First-principles data

* tetragonal GaZn2PN4(100) slab (I-4, tetragonal), film thickness 8.9 Å: HSEsol calculated bandgap 1.80 eV
* monoclinic ordered CdS0.5Se0.5 (Pm, monoclinic), neutral Li interstitial (Li_i), vs. pure elements, 24 atoms/cell: optPBE-vdW (remark: doubtful: it includes the strain energy of another functional's geometry) E_f -0.37 eV
* monoclinic Al5In2P3Sb4 (Cm, monoclinic), neutral Sb vacancy (VSb) (site 2 of 4), vs. pure elements, 42 atoms/cell: GGA-PBEsol E_f 2.90 eV
* Nb3B4 (Immm), (100) surface, 4.7 Å film: r²SCAN avg. NN distance r_NN 2.028 Å, height difference between the highest and lowest nuclei in the film 3.038 Å, shortest interatomic distance 1.752 Å
* BaRuRhP2 (I-4m2), (100) surface, 4.0 Å film: r²SCAN avg. NN distance r_NN 2.452 Å, height difference between the highest and lowest nuclei in the film 3.116 Å, shortest interatomic distance 2.237 Å
* cubic Co7Ti4Ge6 (Im-3m, cubic), Co-site Ga (GaCo) (6-fold site), substituted fraction x = 1/14: r²SCAN substitution energy E_sub 3.18 eV
* orthorhombic AgKCsSb (Ama2, orthorhombic), neutral K vacancy (VK), 32-atom supercell: HSE calculated largest gap near E_F 1.501 eV, calculated HOMO-LUMO energy gap ΔE_HL 0.000 eV, maximum site-projected spin moment 0.140 Bohr magnetons
* Zr5BSn3 (P63/mcm), neutral Zr vacancy (17-fold site), 36-atom cell, from the pure elements: r2SCAN+SOC E_f 4.58 eV
* orthorhombic Sr3SSe2(010) slab (Immm, orthorhombic), film thickness 6.1 Å: WC conduction band minimum below the vacuum level 1.63 eV
* monoclinic AgIBr2(100) slab (C2/m, monoclinic), film thickness 14.7 Å: PBEsol+D3(BJ) (remark: doubtful: it includes the strain energy of another functional's geometry) surface energy per unit area 0.27 J/m²
* monoclinic In6P2As3Sb (C2, monoclinic): r²SCAN unit-cell parameter a 6.118 Å, cell parameter along the b axis 18.32 Å, length of lattice vector c 6.116 Å
* orthorhombic Ga2Ag3Au8 (Cmmm, orthorhombic), neutral Ag vacancy (VAg) (12-fold site), 26-atom supercell: r2SCAN+SOC DOS near E_F (about ±0.4 eV) 0.302 states/eV per atom
* tetragonal ZnCuMg4(100) slab (I422, tetragonal), film thickness 6.5 Å: r²SCAN (remark: doubtful) DOS near E_F (about ±0.2 eV) 0.401 states/eV per atom
* rhombohedral GeSb2Te4 (GST124) (R3m, rhombohedral), Ge-site Zn (ZnGe), substituted fraction x = 1/4: MACE-MPA-0 (machine-learned potential) (remark: doubtful: it includes the strain energy of another functional's geometry) substitution energy E_sub -0.38 eV
* ZrNb2N3 (P-6m2), O substituting for N (site 1 of 3), 1 in 24: HSEsol DOS near E_F (about ±0.4 eV) 0.225 states/eV per atom
* tetragonal V5B2P (I4/mcm, tetragonal), neutral P vacancy (Vac_P), 32-atom supercell: MGGAC DOS near E_F (about ±0.4 eV) 0.481 states/eV per atom
* cubic CuMoTi2 (Fm-3m, cubic): DFT-LDA calculated bandgap 0.00 eV
* orthorhombic Ag2FeLa5(010) slab (Pbam, orthorhombic), film thickness 18.3 Å: MS-PBEl DOS near E_F (about ±0.2 eV) 1.030 states/eV per atom
* rhombohedral PbBa2B6O12 (R-3, rhombohedral), neutral Pb self-interstitial (Pb_i), 42-atom supercell: GGA-PBEsol (remark: doubtful) calculated largest gap near E_F 1.063 eV
* tetragonal ScRbO2 (I-42d, tetragonal): GGA-PBEsol ΔH_f -2.74 eV per atom
* orthorhombic AlCu2Ba(010) slab (Pmmn, orthorhombic), film thickness 6.9 Å: r²SCAN surface energy per unit area 0.97 J/m²
* monoclinic Au4Y (C2/m, monoclinic), Au-site Ag (AgAu), substituted fraction x = 1/24: r2SCAN+SOC DOS near E_F (about ±0.4 eV) 0.271 states/eV per atom
* orthorhombic SiN (silicon mononitride) (Pnnm, orthorhombic): r²SCAN mean atomic volume 12.5 Å3/atom
* tetragonal ordered Ta0.5Nb0.5SiP (P4mm, tetragonal), P-site As (AsP) (next to 4 Nb, 4 P and 1 Ta), substituted fraction x = 1/16: TM DOS near E_F (about ±0.4 eV) 0.237 states/eV per atom
* Co2FeSi (Fm-3m), Pb substituting for Si, 1 in 8: r²SCAN (remark: doubtful) DOS near E_F (about ±0.4 eV) 0.331 states/eV per atom
* monoclinic Al8CuMoTa (Cm, monoclinic), neutral Al vacancy (VAl) (next to 8 Al, 1 Mo and 3 Ta), 33-atom supercell: r²SCAN DOS near E_F (about ±0.4 eV) 0.297 states/eV per atom
* tetragonal YBa2O3F(100) slab (P4/nmm, tetragonal), film thickness 10.8 Å: TM ionization potential (IP) 3.51 eV
* RaPbTeO6 (P312): PET-MAD-S 1.6 (machine-learned potential) mean atomic volume 17.2 Å3/atom
* Pt2NiCu9 (P-3m1), (0001) surface, 18.8 Å film: DFT-LDA work function Φ 5.37 eV
* tetragonal Al4Cu3Mn(110) slab (P4/mmm, tetragonal), film thickness 10.3 Å: DFT-LDA work function Φ 4.65 eV
* tetragonal NiPt2Co(100) slab (I4/mmm, tetragonal), film thickness 5.7 Å: GGA-PBEsol magnetic moment per atom 0.90 μB per atom
* rhombohedral SnPb2Mg2S5(11-20) slab (R3m, rhombohedral), film thickness 7.9 Å: r²SCAN (remark: doubtful: the cells may differ in a second way, such as a distortion that only some of them made, so their differences needn't come from the stated change) conduction band minimum below the vacuum level 3.03 eV